Computed values

crystal  space group  system  theory  remark  result
In5N2As3  R3m  +1.6% uniaxial strain along [0001], other dimensions held  DFT-r2SCAN  -  average DOS within approximately ±0.2 eV of the Fermi level 0.132 states/eV per atom
Ni-Cu compound NiCu  P-6m2, #187  on the lattice of NiPt  DFT-PBEsol  doubtful  average DOS within approximately ±0.2 eV of the Fermi level 1.104 states/eV per atom; spin polarisation of the electronic states near the Fermi level -33.85 %; c-axis unscreened plasma energy 3.680 eV
tantalum hafnium carbide TaHfC2  R-3m, #166  on the lattice of TaNbC2  DFT-PBE  -  average DOS within approximately ±0.2 eV of the Fermi level 0.261 states/eV per atom; average electron speed at the Fermi level 7.782 10⁵ m/s
niobium molybdenum nitride NbMoN2  P-3m1, #164  -3% uniaxial strain along [0001]  DFT-PBE  -  average DOS within approximately ±0.2 eV of the Fermi level 0.382 states/eV per atom
D019 SnV3  -  -  PW91  -  average DOS within approximately ±0.2 eV of the Fermi level 1.318 states/eV per atom
PbTiS2Se2  P3m1, #156  -  rev-vdW-DF2  -  average DOS within approximately ±0.2 eV of the Fermi level 0.317 states/eV per atom
Mn2Co4SnSb  R-3m  -  DFT-PBE  doubtful  average DOS within approximately ±0.2 eV of the Fermi level 0.251 states/eV per atom; spin polarisation of the electronic states near the Fermi level 86.30 %
Pt-Cu-Sn compound PtCu3Sn4  P2/m, #10  +1% biaxial strain in the (010) plane  DFT-PBE  -  average DOS within approximately ±0.2 eV of the Fermi level 0.366 states/eV per atom; elastic strain energy 1.170 meV per atom; avg. in-plane stress (+ = tension) 0.951 GPa
LiNbS3  R-3c  at 16 GPa  optB86b-vdW  -  average DOS within approximately ±0.2 eV of the Fermi level 0.105 states/eV per atom
barium hafnium ruthenium oxide Ba2HfRuO6  Fm-3m, #225  -  DFT-r2SCAN  -  average DOS within approximately ±0.2 eV of the Fermi level 0.289 states/eV per atom; spin polarisation of the electronic states near the Fermi level -100 %; largest on-site spin moment 1.430 μ_B
tantalum niobium carbide TaNb2C3  I4/mmm, #139  -  RPBE  -  average DOS within approximately ±0.2 eV of the Fermi level 0.298 states/eV per atom
Ce-Ga compound Ce3Ga  Pm-3m, #221  -  DFT-PBE  -  average DOS within approximately ±0.2 eV of the Fermi level 2.958 states/eV per atom; average electron speed at the Fermi level 1.196 10⁵ m/s
Ge2SiC  P3m1  at 4 GPa  LAK  -  average DOS within approximately ±0.2 eV of the Fermi level 0.217 states/eV per atom
Ru-Ni-Al compound RuNiAl2  P4/mmm, #123  -  PBEsol+SOC  -  average DOS within approximately ±0.2 eV of the Fermi level 0.355 states/eV per atom; average electron speed at the Fermi level 5.209 10⁵ m/s
Bi2IrAlO6  P4/mmm  -  LAK  -  average DOS within approximately ±0.2 eV of the Fermi level 0.169 states/eV per atom
strontium zirconium ruthenium oxide Sr2ZrRuO6  P4/mmm, #123  -  DFT-PBE  doubtful  average DOS within approximately ±0.2 eV of the Fermi level 0.269 states/eV per atom; largest on-site spin moment 1.437 μ_B
titanium tantalum vanadium silicide TiTaVSi6  P2, #3  -  DFT-PBEsol  -  average DOS within approximately ±0.2 eV of the Fermi level 0.293 states/eV per atom
Ru-Fe compound RuFe  R-3m, #166  -  WC  not the ground state  average DOS within approximately ±0.2 eV of the Fermi level 1.254 states/eV per atom; average electron speed at the Fermi level 3.792 10⁵ m/s; spin polarisation of the electronic states near the Fermi level 3.04 %; largest on-site spin moment 2.013 μ_B
Ti-W-Co compound TiWCo4  F-43m, #216  -  DFT-r2SCAN  -  average DOS within approximately ±0.2 eV of the Fermi level 0.816 states/eV per atom; spin polarisation of the electronic states near the Fermi level -11.33 %; largest on-site spin moment 1.708 μ_B
WCu  R-3m  -0.75% biaxial strain in the (0001) plane  DFT-PBEsol  -  average DOS within approximately ±0.2 eV of the Fermi level 0.593 states/eV per atom; average electron speed at the Fermi level 6.006 10⁵ m/s; elastic strain energy 3.045 meV per atom; avg. in-plane stress (+ = tension) -4.640 GPa
Zr2CN  R-3m, #166  -0.75% biaxial strain in the (0001) plane  PBE+SOC  -  average DOS within approximately ±0.2 eV of the Fermi level 0.248 states/eV per atom; average electron speed at the Fermi level 8.088 10⁵ m/s
hafnium telluride HfTe2  P-3m1, #164  +2.4% uniaxial strain along [0001], other dimensions held  PBE+D3(BJ)  -  average DOS within approximately ±0.2 eV of the Fermi level 0.296 states/eV per atom; average electron speed at the Fermi level 5.059 10⁵ m/s; elastic strain energy 2.446 meV per atom; uniaxial stress (tension positive) 1.049 GPa
RuPd2Ni3Si3  Amm2  +3% biaxial strain in the (001) plane  DFT-r2SCAN  -  average DOS within approximately ±0.2 eV of the Fermi level 0.489 states/eV per atom
SnPbNCl  R3m, #160  -  DFT-PBEsol  -  average DOS within approximately ±0.2 eV of the Fermi level 0.205 states/eV per atom